Computed values

crystal	space group	system	functional	remark	result
the reaction Mo((CH3)3CN)* → Mo* + (CH3)3CN* on Si-terminated Mo5Si3(110)	-	-	harmonic transition-state theory on RPBE//rev-vdW-DF2	the saddle has no imaginary mode on a rigid slab	log10 k_fwd (s⁻¹) at 200 °C -4.1; log10 k_fwd (s⁻¹) at 300 °C -1.2; log10 k_fwd (s⁻¹) at 400 °C 0.9; log10 of the site-normalized backward rate constant in s⁻¹ at unit coverages, 300 °C 2.9
Ta	Im-3m	Ag on Ta's site	DFT-r2SCAN	the same calculation in PBEsol missed its lab check	diagonal component of the isotropic elastic dipole tensor, P_11 = P_22 = P_33 (positive for lattice expansion) -1.5 eV
2×1-reconstructed clean Si(001)	-	reaction AsH3(g) → AsH2* + H* (dissociative adsorption; AsH2 goes to the Si atom and H to the C atom) at the two atoms of one dimer (bare Si and bare C), A = 2.36 nm² per surface cell	r²SCAN+rVV10	-	length of the newly formed As-Si bond in the product 2.38 Å; length of the newly formed H-C bond in the product 1.10 Å
beta-PbF2 (111)	-	reaction Pb* + F* + Sn(acac)2(g) → Pb(acac)* + SnF(acac)(g) at a top Pb atom (originally bonded to 7 F), surface area of 1.35 nm² per cell	r²SCAN+rVV10	not checked against measurements	ΔE_uptake of the ligand -0.35 eV
clean Mo(110) surface	-	surface Mo atom (bonded to 10 Mo, and to N of the adsorbate; 0.1 Å above the adsorbate-free surface's top heavy atom; one of 2 alike) beside intact adsorbed NH2, adsorbed at a surface density of 0.89 × 10¹⁴ per cm²	RPBE ΔSCF on r²SCAN+rVV10 geometries	-	Mo 3d5/2 XPS peak position on a Fermi-referenced binding-energy scale calibrated with one measured line 227.80 eV; E_B(Mo 3d5/2) − E_B(substrate Mo 3d5/2) -0.10 eV
ZB GaN containing hafnium dopants on 18.8% of cation sites and compensating cation vacancies at a site fraction of 6.25%	-	fully relaxed, single Ga36Hf9N48 SQS	DFT (LDA)	not checked against measurements	energy relative to the wurtzite phase 44.1 meV per formula unit
amorphous SiO2 surface with an OH density of 4.1 nm⁻²	-	reaction C6H4N3* + H2O → benzotriazole + OH* at a full inhibitor layer of benzotriazole (bound by benzotriazole + OH* → C6H4N3* + H2O; 2.1 per nm²), 1.45 nm² supercell, gas pressure 10 Pa	transition-state theory on r²SCAN+rVV10	this method missed its lab check on layers' densities and losses; a higher saddle may lie on the way; one patch of a glass that a learned potential made; the slab has a lower form	Arrhenius parameter E_a for the rate constant from the adsorbed state at 250 °C 0.58 eV; log10 of the frequency factor for reaction of the adsorbed molecule in s⁻¹ at 250 °C 12.7; lg(k/s⁻¹) for the reaction starting from the adsorbed state, 250 °C 7.1; log10 of the rate constant of the reverse reaction in s⁻¹ at 250 °C 2.9; log10 of the reactive sticking probability at 250 °C -3.6
aqueous-phase scission of the germanium–oxygen bond in Ge(OH)3-OGe(OH)3 (a molecular model for GeO2) by the F⁻ ion	-	with 3 extra explicit water molecules and 1 M etchant, via an associative route other than the lowest route identified	r²SCAN-D4/SMD//B3LYP-D4	this method missed its lab check	overall free-energy barrier ΔG‡ (25 °C, largest climb from the reactants or any earlier minimum) 53.6 kJ mol⁻¹
In2O3 in the amorphous state	-	In atom (bonded to 6 O; 3.34 Å from the defect) at interstitial H (charge -1; as a hydroxyl; nearest metals In at 2.6 Å, In at 2.7 Å, In at 2.8 Å, In at 2.9 Å and In at 2.9 Å)	DFT-r2SCAN	not checked against measurements; a learned potential made the glass; it may ionize in a larger cell; metals trap two of the electrons, and in HSE06 such forms are almost never as stable as charge +1; includes a lasting rearrangement of the glass; without the cell's charged background, about 0.2 eV higher per unit of positive charge; with the core hole its sign may differ	ΔE_B(In 1s, initial state) with respect to the pristine-film In average -0.02 eV; ΔE_B(In 1s, initial state) with respect to the same site in the defect-free cell 0.09 eV
amorphous Al2O3 with 7.2 OH per nm²	-	surface O atom (bonded to H and 2 Al; donating an H bond to O; 3.3 Å below the adsorbate-free surface's top heavy atom) beside reacted XeF2 (split into Xe (with no bond to the surface) and 2 × F (on Al)), coverage 0.90 per nm²	r²SCAN on r²SCAN+rVV10 geometries	one small patch, and a learned potential made the glass; the surface is metastable, as it has a lower form; other products may be lower	ground-state Bader charge of O -1.55 e; q_Bader(O) with the core hole (hole charge included) -0.92 e
aqueous [Ga(C3H6NO2)(H2O)4]²⁺ ion	-	octahedral, singlet, ligand bound by 1 amine N and 1 carboxyl O; ligand, in any protonation state: L-alaninate	B3LYP-D4/C-PCM with no outer waters	-	distance from the Ga center to the coordinated carboxyl oxygen 1.932 Å; Ga–N(amine) distance 2.025 Å; distance from Ga to the nearest coordinated water oxygen 2.015 Å; Ga–H2O bond length (max) 2.047 Å
reaction Rh(acac)(CO)2* + O* → Rh(acac)(CO)* + CO2* on Rh(211)	-	acac: acetylacetonate	r²SCAN+rVV10//rev-vdW-DF2	this method puts whole depositions too far uphill; the slab's lower magnetic state isn't used	ΔE_r (each adsorbed species calculated separately) 0.21 eV